Crystal  Space group  System  Method  Remark  Result
AlGaN2  P3m1, #156  temperature: 300, mass of: Ga, mass: 209.0  Boltzmann equation in r2SCAN, with Ga's mass set to 209  -  r2SCAN Boltzmann-transport lattice thermal conductivity κ_lat at 300 K, averaged over x, y and z, with the mass of one element artificially changed 131.01 W/m-K; phonon thermal conductivity κ_ph in the highest-κ direction at 300 K, from the Boltzmann equation with r2SCAN and a modified mass for one element 152.15 W/m-K; smallest principal component of the lattice thermal conductivity tensor at 300 K from the Boltzmann transport equation with r²SCAN and a modified mass for one element 88.74 W/m-K; lattice thermal conductivity anisotropy κ_max/κ_min at 300 K with one element's mass changed (BTE, r2SCAN) 1.71; orientationally averaged lattice thermal conductivity κ_l at 300 K with monoisotopic elements and mass substitution on one species (Peierls–Boltzmann equation, r2SCAN) 152.47 W/m-K; mean relative phonon linewidth at 300 K (BTE, r2SCAN, one element's mass changed) 0.30 %
SrSiTeO6  P312  temperature: 300, mass of: Sr, mass: 10.0  Boltzmann equation in r2SCAN, with Sr's mass set to 10  -  r2SCAN Boltzmann-transport lattice thermal conductivity κ_lat at 300 K, averaged over x, y and z, with the mass of one element artificially changed 17.05 W/m-K; phonon thermal conductivity κ_ph in the highest-κ direction at 300 K, from the Boltzmann equation with r2SCAN and a modified mass for one element 21.98 W/m-K; smallest principal component of the lattice thermal conductivity tensor at 300 K from the Boltzmann transport equation with r²SCAN and a modified mass for one element 7.19 W/m-K; lattice thermal conductivity anisotropy κ_max/κ_min at 300 K with one element's mass changed (BTE, r2SCAN) 3.06; orientationally averaged lattice thermal conductivity κ_l at 300 K with monoisotopic elements and mass substitution on one species (Peierls–Boltzmann equation, r2SCAN) 17.39 W/m-K; mean relative phonon linewidth at 300 K (BTE, r2SCAN, one element's mass changed) 1.09 %
GaNaSi2O6 clinopyroxene  -  temperature: 300, mass of: Na, mass: 4.0  Boltzmann equation in r2SCAN, with Na's mass set to 4  -  r2SCAN Boltzmann-transport lattice thermal conductivity κ_lat at 300 K, averaged over x, y and z, with the mass of one element artificially changed 9.91 W/m-K; phonon thermal conductivity κ_ph in the highest-κ direction at 300 K, from the Boltzmann equation with r2SCAN and a modified mass for one element 13.89 W/m-K; smallest principal component of the lattice thermal conductivity tensor at 300 K from the Boltzmann transport equation with r²SCAN and a modified mass for one element 7.87 W/m-K; lattice thermal conductivity anisotropy κ_max/κ_min at 300 K with one element's mass changed (BTE, r2SCAN) 1.76; orientationally averaged lattice thermal conductivity κ_l at 300 K with monoisotopic elements and mass substitution on one species (Peierls–Boltzmann equation, r2SCAN) 9.96 W/m-K; mean relative phonon linewidth at 300 K (BTE, r2SCAN, one element's mass changed) 1.60 %
CdCu2SiTeS3  Cm, #8  temperature: 300, mass of: S, mass: 79.0  Boltzmann equation in r2SCAN+rVV10, with S's mass set to 79  -  r2SCAN Boltzmann-transport lattice thermal conductivity κ_lat at 300 K, averaged over x, y and z, with the mass of one element artificially changed 2.93 W/m-K; phonon thermal conductivity κ_ph in the highest-κ direction at 300 K, from the Boltzmann equation with r2SCAN and a modified mass for one element 3.21 W/m-K; smallest principal component of the lattice thermal conductivity tensor at 300 K from the Boltzmann transport equation with r²SCAN and a modified mass for one element 2.65 W/m-K; lattice thermal conductivity anisotropy κ_max/κ_min at 300 K with one element's mass changed (BTE, r2SCAN) 1.21; orientationally averaged lattice thermal conductivity κ_l at 300 K with monoisotopic elements and mass substitution on one species (Peierls–Boltzmann equation, r2SCAN) 2.96 W/m-K; mean relative phonon linewidth at 300 K (BTE, r2SCAN, one element's mass changed) 3.20 %
OsSbSe  P21/c  temperature: 300, mass of: Os, mass: 102.9  Boltzmann equation in r2SCAN+rVV10, with Os's mass set to 102.9  -  r2SCAN Boltzmann-transport lattice thermal conductivity κ_lat at 300 K, averaged over x, y and z, with the mass of one element artificially changed 24.19 W/m-K; phonon thermal conductivity κ_ph in the highest-κ direction at 300 K, from the Boltzmann equation with r2SCAN and a modified mass for one element 25.15 W/m-K; smallest principal component of the lattice thermal conductivity tensor at 300 K from the Boltzmann transport equation with r²SCAN and a modified mass for one element 23.35 W/m-K; lattice thermal conductivity anisotropy κ_max/κ_min at 300 K with one element's mass changed (BTE, r2SCAN) 1.08; orientationally averaged lattice thermal conductivity κ_l at 300 K with monoisotopic elements and mass substitution on one species (Peierls–Boltzmann equation, r2SCAN) 25.63 W/m-K; mean relative phonon linewidth at 300 K (BTE, r2SCAN, one element's mass changed) 0.20 %
chalcopyrite AlCuS2  -  temperature: 300, mass of: Al, mass: 63.5  Boltzmann equation in r2SCAN, with Al's mass set to 63.5  -  r2SCAN Boltzmann-transport lattice thermal conductivity κ_lat at 300 K, averaged over x, y and z, with the mass of one element artificially changed 9.26 W/m-K; phonon thermal conductivity κ_ph in the highest-κ direction at 300 K, from the Boltzmann equation with r2SCAN and a modified mass for one element 9.49 W/m-K; smallest principal component of the lattice thermal conductivity tensor at 300 K from the Boltzmann transport equation with r²SCAN and a modified mass for one element 9.14 W/m-K; lattice thermal conductivity anisotropy κ_max/κ_min at 300 K with one element's mass changed (BTE, r2SCAN) 1.04; orientationally averaged lattice thermal conductivity κ_l at 300 K with monoisotopic elements and mass substitution on one species (Peierls–Boltzmann equation, r2SCAN) 9.30 W/m-K; mean relative phonon linewidth at 300 K (BTE, r2SCAN, one element's mass changed) 3.04 %
TiS3  P21/m  temperature: 300, mass of: Ti, mass: 91.2  Boltzmann equation in r2SCAN+D4, with Ti's mass set to 91.2  -  r2SCAN Boltzmann-transport lattice thermal conductivity κ_lat at 300 K, averaged over x, y and z, with the mass of one element artificially changed 8.08 W/m-K; phonon thermal conductivity κ_ph in the highest-κ direction at 300 K, from the Boltzmann equation with r2SCAN and a modified mass for one element 16.11 W/m-K; smallest principal component of the lattice thermal conductivity tensor at 300 K from the Boltzmann transport equation with r²SCAN and a modified mass for one element 1.27 W/m-K; lattice thermal conductivity anisotropy κ_max/κ_min at 300 K with one element's mass changed (BTE, r2SCAN) 12.66; orientationally averaged lattice thermal conductivity κ_l at 300 K with monoisotopic elements and mass substitution on one species (Peierls–Boltzmann equation, r2SCAN) 8.14 W/m-K; mean relative phonon linewidth at 300 K (BTE, r2SCAN, one element's mass changed) 2.25 %
Cu2ZnGeTe2S2  Pmn21  temperature: 300, mass of: S, mass: 127.6  Boltzmann equation in r2SCAN, with S's mass set to 127.6  -  r2SCAN Boltzmann-transport lattice thermal conductivity κ_lat at 300 K, averaged over x, y and z, with the mass of one element artificially changed 5.24 W/m-K; phonon thermal conductivity κ_ph in the highest-κ direction at 300 K, from the Boltzmann equation with r2SCAN and a modified mass for one element 6.07 W/m-K; smallest principal component of the lattice thermal conductivity tensor at 300 K from the Boltzmann transport equation with r²SCAN and a modified mass for one element 4.04 W/m-K; lattice thermal conductivity anisotropy κ_max/κ_min at 300 K with one element's mass changed (BTE, r2SCAN) 1.50; orientationally averaged lattice thermal conductivity κ_l at 300 K with monoisotopic elements and mass substitution on one species (Peierls–Boltzmann equation, r2SCAN) 5.31 W/m-K; mean relative phonon linewidth at 300 K (BTE, r2SCAN, one element's mass changed) 1.69 %
Ca5VO6  C2/m  temperature: 300, mass of: V, mass: 157.0  Boltzmann equation in r2SCAN, with V's mass set to 157  without scattering by spins  r2SCAN Boltzmann-transport lattice thermal conductivity κ_lat at 300 K, averaged over x, y and z, with the mass of one element artificially changed 10.53 W/m-K; phonon thermal conductivity κ_ph in the highest-κ direction at 300 K, from the Boltzmann equation with r2SCAN and a modified mass for one element 11.53 W/m-K; smallest principal component of the lattice thermal conductivity tensor at 300 K from the Boltzmann transport equation with r²SCAN and a modified mass for one element 9.19 W/m-K; lattice thermal conductivity anisotropy κ_max/κ_min at 300 K with one element's mass changed (BTE, r2SCAN) 1.25; orientationally averaged lattice thermal conductivity κ_l at 300 K with monoisotopic elements and mass substitution on one species (Peierls–Boltzmann equation, r2SCAN) 10.66 W/m-K; κ_ph,a (300 K, r2SCAN BTE, modified mass for one atomic species) 10.88 W/m-K
La4Se7S  P1  temperature: 300, mass of: S, mass: 79.0  Boltzmann equation in r2SCAN, with S's mass set to 79  -  r2SCAN Boltzmann-transport lattice thermal conductivity κ_lat at 300 K, averaged over x, y and z, with the mass of one element artificially changed 1.83 W/m-K; phonon thermal conductivity κ_ph in the highest-κ direction at 300 K, from the Boltzmann equation with r2SCAN and a modified mass for one element 1.94 W/m-K; smallest principal component of the lattice thermal conductivity tensor at 300 K from the Boltzmann transport equation with r²SCAN and a modified mass for one element 1.66 W/m-K; lattice thermal conductivity anisotropy κ_max/κ_min at 300 K with one element's mass changed (BTE, r2SCAN) 1.17; orientationally averaged lattice thermal conductivity κ_l at 300 K with monoisotopic elements and mass substitution on one species (Peierls–Boltzmann equation, r2SCAN) 1.86 W/m-K; mean relative phonon linewidth at 300 K (BTE, r2SCAN, one element's mass changed) 1.62 %
hexagonal Al2BaO4  P6_3, #173  temperature: 300, mass of: Al, mass: 69.7  Boltzmann equation in r2SCAN, with Al's mass set to 69.7  -  r2SCAN Boltzmann-transport lattice thermal conductivity κ_lat at 300 K, averaged over x, y and z, with the mass of one element artificially changed 1.18 W/m-K; phonon thermal conductivity κ_ph in the highest-κ direction at 300 K, from the Boltzmann equation with r2SCAN and a modified mass for one element 1.69 W/m-K; smallest principal component of the lattice thermal conductivity tensor at 300 K from the Boltzmann transport equation with r²SCAN and a modified mass for one element 0.92 W/m-K; lattice thermal conductivity anisotropy κ_max/κ_min at 300 K with one element's mass changed (BTE, r2SCAN) 1.83; orientationally averaged lattice thermal conductivity κ_l at 300 K with monoisotopic elements and mass substitution on one species (Peierls–Boltzmann equation, r2SCAN) 1.18 W/m-K; mean relative phonon linewidth at 300 K (BTE, r2SCAN, one element's mass changed) 5.71 %
BeMgTe2  I-42d, #122  temperature: 300, mass of: Mg, mass: 60.0  Boltzmann equation in r2SCAN, with Mg's mass set to 60  -  r2SCAN Boltzmann-transport lattice thermal conductivity κ_lat at 300 K, averaged over x, y and z, with the mass of one element artificially changed 10.37 W/m-K; phonon thermal conductivity κ_ph in the highest-κ direction at 300 K, from the Boltzmann equation with r2SCAN and a modified mass for one element 10.89 W/m-K; smallest principal component of the lattice thermal conductivity tensor at 300 K from the Boltzmann transport equation with r²SCAN and a modified mass for one element 9.35 W/m-K; lattice thermal conductivity anisotropy κ_max/κ_min at 300 K with one element's mass changed (BTE, r2SCAN) 1.16; orientationally averaged lattice thermal conductivity κ_l at 300 K with monoisotopic elements and mass substitution on one species (Peierls–Boltzmann equation, r2SCAN) 10.87 W/m-K; mean relative phonon linewidth at 300 K (BTE, r2SCAN, one element's mass changed) 0.64 %
Ga2TeS2  I4_1md, #109  temperature: 300, mass of: Ga, mass: 114.8  Boltzmann equation in r2SCAN+rVV10, with Ga's mass set to 114.8  -  r2SCAN Boltzmann-transport lattice thermal conductivity κ_lat at 300 K, averaged over x, y and z, with the mass of one element artificially changed 4.29 W/m-K; phonon thermal conductivity κ_ph in the highest-κ direction at 300 K, from the Boltzmann equation with r2SCAN and a modified mass for one element 4.38 W/m-K; smallest principal component of the lattice thermal conductivity tensor at 300 K from the Boltzmann transport equation with r²SCAN and a modified mass for one element 4.24 W/m-K; lattice thermal conductivity anisotropy κ_max/κ_min at 300 K with one element's mass changed (BTE, r2SCAN) 1.03; orientationally averaged lattice thermal conductivity κ_l at 300 K with monoisotopic elements and mass substitution on one species (Peierls–Boltzmann equation, r2SCAN) 4.38 W/m-K; mean relative phonon linewidth at 300 K (BTE, r2SCAN, one element's mass changed) 1.09 %
Sn3KAs3  Pnma, #62  temperature: 300, mass of: K, mass: 85.5  Boltzmann equation in r2SCAN+rVV10, with K's mass set to 85.5  -  r2SCAN Boltzmann-transport lattice thermal conductivity κ_lat at 300 K, averaged over x, y and z, with the mass of one element artificially changed 1.31 W/m-K; phonon thermal conductivity κ_ph in the highest-κ direction at 300 K, from the Boltzmann equation with r2SCAN and a modified mass for one element 2.86 W/m-K; smallest principal component of the lattice thermal conductivity tensor at 300 K from the Boltzmann transport equation with r²SCAN and a modified mass for one element 0.36 W/m-K; lattice thermal conductivity anisotropy κ_max/κ_min at 300 K with one element's mass changed (BTE, r2SCAN) 7.98; orientationally averaged lattice thermal conductivity κ_l at 300 K with monoisotopic elements and mass substitution on one species (Peierls–Boltzmann equation, r2SCAN) 1.34 W/m-K; mean relative phonon linewidth at 300 K (BTE, r2SCAN, one element's mass changed) 1.32 %
KZn4Sb3O12  R3  temperature: 300, mass of: K, mass: 156.0  Boltzmann equation in r2SCAN, with K's mass set to 156  -  r2SCAN Boltzmann-transport lattice thermal conductivity κ_lat at 300 K, averaged over x, y and z, with the mass of one element artificially changed 3.29 W/m-K; phonon thermal conductivity κ_ph in the highest-κ direction at 300 K, from the Boltzmann equation with r2SCAN and a modified mass for one element 3.46 W/m-K; smallest principal component of the lattice thermal conductivity tensor at 300 K from the Boltzmann transport equation with r²SCAN and a modified mass for one element 3.20 W/m-K; lattice thermal conductivity anisotropy κ_max/κ_min at 300 K with one element's mass changed (BTE, r2SCAN) 1.08; orientationally averaged lattice thermal conductivity κ_l at 300 K with monoisotopic elements and mass substitution on one species (Peierls–Boltzmann equation, r2SCAN) 3.33 W/m-K; mean relative phonon linewidth at 300 K (BTE, r2SCAN, one element's mass changed) 1.47 %
InZn2AgTe4  I-42m, #121  temperature: 300, mass of: Ag, mass: 63.5  Boltzmann equation in r2SCAN, with Ag's mass set to 63.5  -  r2SCAN Boltzmann-transport lattice thermal conductivity κ_lat at 300 K, averaged over x, y and z, with the mass of one element artificially changed 5.04 W/m-K; phonon thermal conductivity κ_ph in the highest-κ direction at 300 K, from the Boltzmann equation with r2SCAN and a modified mass for one element 5.13 W/m-K; smallest principal component of the lattice thermal conductivity tensor at 300 K from the Boltzmann transport equation with r²SCAN and a modified mass for one element 4.86 W/m-K; lattice thermal conductivity anisotropy κ_max/κ_min at 300 K with one element's mass changed (BTE, r2SCAN) 1.06; orientationally averaged lattice thermal conductivity κ_l at 300 K with monoisotopic elements and mass substitution on one species (Peierls–Boltzmann equation, r2SCAN) 5.10 W/m-K; mean relative phonon linewidth at 300 K (BTE, r2SCAN, one element's mass changed) 1.58 %
HgIn2GeAs4  I-42m  temperature: 300, mass of: Hg, mass: 112.4  Boltzmann equation in r2SCAN+rVV10, with Hg's mass set to 112.4  without scattering by electrons; metallic, and in good metals electrons carry most of the heat; the lattice part leaves out scattering by electrons, so may be too high  r2SCAN Boltzmann-transport lattice thermal conductivity κ_lat at 300 K, averaged over x, y and z, with the mass of one element artificially changed 4.53 W/m-K; phonon thermal conductivity κ_ph in the highest-κ direction at 300 K, from the Boltzmann equation with r2SCAN and a modified mass for one element 4.65 W/m-K; smallest principal component of the lattice thermal conductivity tensor at 300 K from the Boltzmann transport equation with r²SCAN and a modified mass for one element 4.48 W/m-K; lattice thermal conductivity anisotropy κ_max/κ_min at 300 K with one element's mass changed (BTE, r2SCAN) 1.04; orientationally averaged lattice thermal conductivity κ_l at 300 K with monoisotopic elements and mass substitution on one species (Peierls–Boltzmann equation, r2SCAN) 4.55 W/m-K; κ_ph,a (300 K, r2SCAN BTE, modified mass for one atomic species) 4.48 W/m-K
AlLiTe2  I-42d, #122  temperature: 300, mass of: Li, mass: 63.5  Boltzmann equation in r2SCAN, with Li's mass set to 63.5  -  r2SCAN Boltzmann-transport lattice thermal conductivity κ_lat at 300 K, averaged over x, y and z, with the mass of one element artificially changed 3.77 W/m-K; phonon thermal conductivity κ_ph in the highest-κ direction at 300 K, from the Boltzmann equation with r2SCAN and a modified mass for one element 4.20 W/m-K; smallest principal component of the lattice thermal conductivity tensor at 300 K from the Boltzmann transport equation with r²SCAN and a modified mass for one element 3.56 W/m-K; lattice thermal conductivity anisotropy κ_max/κ_min at 300 K with one element's mass changed (BTE, r2SCAN) 1.18; orientationally averaged lattice thermal conductivity κ_l at 300 K with monoisotopic elements and mass substitution on one species (Peierls–Boltzmann equation, r2SCAN) 3.84 W/m-K; mean relative phonon linewidth at 300 K (BTE, r2SCAN, one element's mass changed) 1.20 %
CdGa4Sb4S  R3m  temperature: 300, mass of: Sb, mass: 74.9  Boltzmann equation in r2SCAN+rVV10, with Sb's mass set to 74.9  -  r2SCAN Boltzmann-transport lattice thermal conductivity κ_lat at 300 K, averaged over x, y and z, with the mass of one element artificially changed 11.56 W/m-K; phonon thermal conductivity κ_ph in the highest-κ direction at 300 K, from the Boltzmann equation with r2SCAN and a modified mass for one element 13.45 W/m-K; smallest principal component of the lattice thermal conductivity tensor at 300 K from the Boltzmann transport equation with r²SCAN and a modified mass for one element 7.77 W/m-K; lattice thermal conductivity anisotropy κ_max/κ_min at 300 K with one element's mass changed (BTE, r2SCAN) 1.73; orientationally averaged lattice thermal conductivity κ_l at 300 K with monoisotopic elements and mass substitution on one species (Peierls–Boltzmann equation, r2SCAN) 11.78 W/m-K; mean relative phonon linewidth at 300 K (BTE, r2SCAN, one element's mass changed) 1.01 %
Sr3CoC3N3  P6_3/m, #176  temperature: 300, mass of: Sr, mass: 137.3  Boltzmann equation in r2SCAN, with Sr's mass set to 137.3  -  r2SCAN Boltzmann-transport lattice thermal conductivity κ_lat at 300 K, averaged over x, y and z, with the mass of one element artificially changed 2.09 W/m-K; phonon thermal conductivity κ_ph in the highest-κ direction at 300 K, from the Boltzmann equation with r2SCAN and a modified mass for one element 3.11 W/m-K; smallest principal component of the lattice thermal conductivity tensor at 300 K from the Boltzmann transport equation with r²SCAN and a modified mass for one element 1.59 W/m-K; lattice thermal conductivity anisotropy κ_max/κ_min at 300 K with one element's mass changed (BTE, r2SCAN) 1.96; orientationally averaged lattice thermal conductivity κ_l at 300 K with monoisotopic elements and mass substitution on one species (Peierls–Boltzmann equation, r2SCAN) 2.10 W/m-K; mean relative phonon linewidth at 300 K (BTE, r2SCAN, one element's mass changed) 3.50 %
BiS2  C2/m, #12  temperature: 300, mass of: S, mass: 79.0  Boltzmann equation in r2SCAN+D4, with S's mass set to 79  -  r2SCAN Boltzmann-transport lattice thermal conductivity κ_lat at 300 K, averaged over x, y and z, with the mass of one element artificially changed 1.28 W/m-K; phonon thermal conductivity κ_ph in the highest-κ direction at 300 K, from the Boltzmann equation with r2SCAN and a modified mass for one element 2.00 W/m-K; smallest principal component of the lattice thermal conductivity tensor at 300 K from the Boltzmann transport equation with r²SCAN and a modified mass for one element 0.52 W/m-K; lattice thermal conductivity anisotropy κ_max/κ_min at 300 K with one element's mass changed (BTE, r2SCAN) 3.86; orientationally averaged lattice thermal conductivity κ_l at 300 K with monoisotopic elements and mass substitution on one species (Peierls–Boltzmann equation, r2SCAN) 1.28 W/m-K; mean relative phonon linewidth at 300 K (BTE, r2SCAN, one element's mass changed) 4.00 %
CaTe3O8  C2/c  temperature: 300, mass of: Ca, mass: 87.6  Boltzmann equation in r2SCAN, with Ca's mass set to 87.6  -  r2SCAN Boltzmann-transport lattice thermal conductivity κ_lat at 300 K, averaged over x, y and z, with the mass of one element artificially changed 3.93 W/m-K; phonon thermal conductivity κ_ph in the highest-κ direction at 300 K, from the Boltzmann equation with r2SCAN and a modified mass for one element 5.50 W/m-K; smallest principal component of the lattice thermal conductivity tensor at 300 K from the Boltzmann transport equation with r²SCAN and a modified mass for one element 2.71 W/m-K; lattice thermal conductivity anisotropy κ_max/κ_min at 300 K with one element's mass changed (BTE, r2SCAN) 2.03; orientationally averaged lattice thermal conductivity κ_l at 300 K with monoisotopic elements and mass substitution on one species (Peierls–Boltzmann equation, r2SCAN) 3.97 W/m-K; mean relative phonon linewidth at 300 K (BTE, r2SCAN, one element's mass changed) 1.69 %
Ga4CaO7  C2/c, #15  temperature: 300, mass of: Ca, mass: 87.6  Boltzmann equation in r2SCAN, with Ca's mass set to 87.6  -  r2SCAN Boltzmann-transport lattice thermal conductivity κ_lat at 300 K, averaged over x, y and z, with the mass of one element artificially changed 6.41 W/m-K; phonon thermal conductivity κ_ph in the highest-κ direction at 300 K, from the Boltzmann equation with r2SCAN and a modified mass for one element 8.35 W/m-K; smallest principal component of the lattice thermal conductivity tensor at 300 K from the Boltzmann transport equation with r²SCAN and a modified mass for one element 5.35 W/m-K; lattice thermal conductivity anisotropy κ_max/κ_min at 300 K with one element's mass changed (BTE, r2SCAN) 1.56; orientationally averaged lattice thermal conductivity κ_l at 300 K with monoisotopic elements and mass substitution on one species (Peierls–Boltzmann equation, r2SCAN) 6.45 W/m-K; mean relative phonon linewidth at 300 K (BTE, r2SCAN, one element's mass changed) 1.30 %
LiSi2N3  Cmc2_1, #36  temperature: 300, mass of: Li, mass: 40.0  Boltzmann equation in r2SCAN, with Li's mass set to 40  -  r2SCAN Boltzmann-transport lattice thermal conductivity κ_lat at 300 K, averaged over x, y and z, with the mass of one element artificially changed 23.54 W/m-K; phonon thermal conductivity κ_ph in the highest-κ direction at 300 K, from the Boltzmann equation with r2SCAN and a modified mass for one element 26.10 W/m-K; smallest principal component of the lattice thermal conductivity tensor at 300 K from the Boltzmann transport equation with r²SCAN and a modified mass for one element 20.70 W/m-K; lattice thermal conductivity anisotropy κ_max/κ_min at 300 K with one element's mass changed (BTE, r2SCAN) 1.26; orientationally averaged lattice thermal conductivity κ_l at 300 K with monoisotopic elements and mass substitution on one species (Peierls–Boltzmann equation, r2SCAN) 24.09 W/m-K; mean relative phonon linewidth at 300 K (BTE, r2SCAN, one element's mass changed) 1.00 %
Ba5Al6O14  Cmc21  temperature: 300, mass of: Al, mass: 69.7  Boltzmann equation in r2SCAN, with Al's mass set to 69.7  -  r2SCAN Boltzmann-transport lattice thermal conductivity κ_lat at 300 K, averaged over x, y and z, with the mass of one element artificially changed 2.76 W/m-K; phonon thermal conductivity κ_ph in the highest-κ direction at 300 K, from the Boltzmann equation with r2SCAN and a modified mass for one element 3.06 W/m-K; smallest principal component of the lattice thermal conductivity tensor at 300 K from the Boltzmann transport equation with r²SCAN and a modified mass for one element 2.55 W/m-K; lattice thermal conductivity anisotropy κ_max/κ_min at 300 K with one element's mass changed (BTE, r2SCAN) 1.20; orientationally averaged lattice thermal conductivity κ_l at 300 K with monoisotopic elements and mass substitution on one species (Peierls–Boltzmann equation, r2SCAN) 2.77 W/m-K; mean relative phonon linewidth at 300 K (BTE, r2SCAN, one element's mass changed) 1.73 %
MoO2Br2  Cc, #9  temperature: 300, mass of: Br, mass: 16.0  Boltzmann equation in r2SCAN+D4, with Br's mass set to 16  -  r2SCAN Boltzmann-transport lattice thermal conductivity κ_lat at 300 K, averaged over x, y and z, with the mass of one element artificially changed 2.98 W/m-K; phonon thermal conductivity κ_ph in the highest-κ direction at 300 K, from the Boltzmann equation with r2SCAN and a modified mass for one element 4.64 W/m-K; smallest principal component of the lattice thermal conductivity tensor at 300 K from the Boltzmann transport equation with r²SCAN and a modified mass for one element 0.70 W/m-K; lattice thermal conductivity anisotropy κ_max/κ_min at 300 K with one element's mass changed (BTE, r2SCAN) 6.64; orientationally averaged lattice thermal conductivity κ_l at 300 K with monoisotopic elements and mass substitution on one species (Peierls–Boltzmann equation, r2SCAN) 3.01 W/m-K; mean relative phonon linewidth at 300 K (BTE, r2SCAN, one element's mass changed) 2.54 %
CuMg2AlTe4  I-42m  temperature: 300, mass of: Te, mass: 79.0  Boltzmann equation in r2SCAN, with Te's mass set to 79  -  r2SCAN Boltzmann-transport lattice thermal conductivity κ_lat at 300 K, averaged over x, y and z, with the mass of one element artificially changed 6.57 W/m-K; phonon thermal conductivity κ_ph in the highest-κ direction at 300 K, from the Boltzmann equation with r2SCAN and a modified mass for one element 6.76 W/m-K; smallest principal component of the lattice thermal conductivity tensor at 300 K from the Boltzmann transport equation with r²SCAN and a modified mass for one element 6.21 W/m-K; lattice thermal conductivity anisotropy κ_max/κ_min at 300 K with one element's mass changed (BTE, r2SCAN) 1.09; orientationally averaged lattice thermal conductivity κ_l at 300 K with monoisotopic elements and mass substitution on one species (Peierls–Boltzmann equation, r2SCAN) 6.70 W/m-K; mean relative phonon linewidth at 300 K (BTE, r2SCAN, one element's mass changed) 1.35 %
wolframite-type ScTaO4  P2/c  temperature: 300, mass of: Ta, mass: 92.9  Boltzmann equation in r2SCAN, with Ta's mass set to 92.9  -  r2SCAN Boltzmann-transport lattice thermal conductivity κ_lat at 300 K, averaged over x, y and z, with the mass of one element artificially changed 10.42 W/m-K; phonon thermal conductivity κ_ph in the highest-κ direction at 300 K, from the Boltzmann equation with r2SCAN and a modified mass for one element 12.82 W/m-K; smallest principal component of the lattice thermal conductivity tensor at 300 K from the Boltzmann transport equation with r²SCAN and a modified mass for one element 7.73 W/m-K; lattice thermal conductivity anisotropy κ_max/κ_min at 300 K with one element's mass changed (BTE, r2SCAN) 1.66; orientationally averaged lattice thermal conductivity κ_l at 300 K with monoisotopic elements and mass substitution on one species (Peierls–Boltzmann equation, r2SCAN) 10.42 W/m-K; mean relative phonon linewidth at 300 K (BTE, r2SCAN, one element's mass changed) 1.60 %
HgZnSeS  R3m  temperature: 300, mass of: Hg, mass: 112.4  Boltzmann equation in r2SCAN+rVV10, with Hg's mass set to 112.4  -  r2SCAN Boltzmann-transport lattice thermal conductivity κ_lat at 300 K, averaged over x, y and z, with the mass of one element artificially changed 1.78 W/m-K; phonon thermal conductivity κ_ph in the highest-κ direction at 300 K, from the Boltzmann equation with r2SCAN and a modified mass for one element 2.02 W/m-K; smallest principal component of the lattice thermal conductivity tensor at 300 K from the Boltzmann transport equation with r²SCAN and a modified mass for one element 1.31 W/m-K; lattice thermal conductivity anisotropy κ_max/κ_min at 300 K with one element's mass changed (BTE, r2SCAN) 1.54; orientationally averaged lattice thermal conductivity κ_l at 300 K with monoisotopic elements and mass substitution on one species (Peierls–Boltzmann equation, r2SCAN) 1.80 W/m-K; mean relative phonon linewidth at 300 K (BTE, r2SCAN, one element's mass changed) 5.30 %
TiGe2O6  C2/c, #15  temperature: 300, mass of: Ge, mass: 28.1  Boltzmann equation in r2SCAN, with Ge's mass set to 28.1  -  r2SCAN Boltzmann-transport lattice thermal conductivity κ_lat at 300 K, averaged over x, y and z, with the mass of one element artificially changed 3.50 W/m-K; phonon thermal conductivity κ_ph in the highest-κ direction at 300 K, from the Boltzmann equation with r2SCAN and a modified mass for one element 4.95 W/m-K; smallest principal component of the lattice thermal conductivity tensor at 300 K from the Boltzmann transport equation with r²SCAN and a modified mass for one element 2.62 W/m-K; lattice thermal conductivity anisotropy κ_max/κ_min at 300 K with one element's mass changed (BTE, r2SCAN) 1.89; orientationally averaged lattice thermal conductivity κ_l at 300 K with monoisotopic elements and mass substitution on one species (Peierls–Boltzmann equation, r2SCAN) 3.52 W/m-K; mean relative phonon linewidth at 300 K (BTE, r2SCAN, one element's mass changed) 2.88 %
In2Si2O7  P2_1/c, #14  temperature: 300, mass of: In, mass: 27.0  Boltzmann equation in r2SCAN, with In's mass set to 27  -  r2SCAN Boltzmann-transport lattice thermal conductivity κ_lat at 300 K, averaged over x, y and z, with the mass of one element artificially changed 9.74 W/m-K; phonon thermal conductivity κ_ph in the highest-κ direction at 300 K, from the Boltzmann equation with r2SCAN and a modified mass for one element 10.97 W/m-K; smallest principal component of the lattice thermal conductivity tensor at 300 K from the Boltzmann transport equation with r²SCAN and a modified mass for one element 9.02 W/m-K; lattice thermal conductivity anisotropy κ_max/κ_min at 300 K with one element's mass changed (BTE, r2SCAN) 1.22; orientationally averaged lattice thermal conductivity κ_l at 300 K with monoisotopic elements and mass substitution on one species (Peierls–Boltzmann equation, r2SCAN) 9.76 W/m-K; mean relative phonon linewidth at 300 K (BTE, r2SCAN, one element's mass changed) 1.60 %
TaLiTeO6  R3, #146  temperature: 300, mass of: Li, mass: 137.0  Boltzmann equation in r2SCAN, with Li's mass set to 137  -  r2SCAN Boltzmann-transport lattice thermal conductivity κ_lat at 300 K, averaged over x, y and z, with the mass of one element artificially changed 5.98 W/m-K; phonon thermal conductivity κ_ph in the highest-κ direction at 300 K, from the Boltzmann equation with r2SCAN and a modified mass for one element 7.02 W/m-K; smallest principal component of the lattice thermal conductivity tensor at 300 K from the Boltzmann transport equation with r²SCAN and a modified mass for one element 5.46 W/m-K; lattice thermal conductivity anisotropy κ_max/κ_min at 300 K with one element's mass changed (BTE, r2SCAN) 1.28; orientationally averaged lattice thermal conductivity κ_l at 300 K with monoisotopic elements and mass substitution on one species (Peierls–Boltzmann equation, r2SCAN) 6.11 W/m-K; mean relative phonon linewidth at 300 K (BTE, r2SCAN, one element's mass changed) 1.72 %